Calculated properties

oxygen vacancy near the interface of germanium (111) with GeO<sub>2</sub>, 1.4 Å into the amorphous GeO2 from interface 1, at a site bonded to 2 Ge; TASK (remark: one site in one model; shallow levels aren't counted); Fermi-level-independent charge state within the band gap of Ge: 0.00 e